{"compound": "Y2ScAlN4", "space_group": "Pmmm", "method": "DFT (LDA)", "remark": "doubtful: the gap is so narrow that the bands may be inverted", "hole eff. mass (directional harmonic avg.) [m_0]": 0.275}
{"compound": "B3N2P", "space_group": "No. 119", "system": "at 12 GPa", "method": "PBEsol on HSE06 bands + spin-orbit coupling", "direction-averaged μe at 300 K [cm²/(V s)]": 600.3, "basal-plane electron mobility at 300 K [cm²/(V s)]": 559.9, "electron mobility along the c axis at 300 K [cm²/(V s)]": 681.1, "hole mobility μh at 300 K (averaged over directions) [cm²/(V s)]": 189.6, "basal-plane hole mobility at 300 K [cm²/(V s)]": 239.3, "hole mobility μh along [001] at 300 K [cm²/(V s)]": 90.26}
{"compound": "Ga2Al3As5", "space_group": "Cm", "system": "-0.8% uniaxial strain along [100]", "method": "hybrid DFT (HSE06)", "maximum first-shell Al–neighbour separation r_max [Å]": 2.458, "average transverse strain [%]": 0.163}
{"compound": "RhAlF6", "space_group": "No. 148", "method": "r2SCAN+D3(BJ)-ATM", "static relative permittivity": 5.0}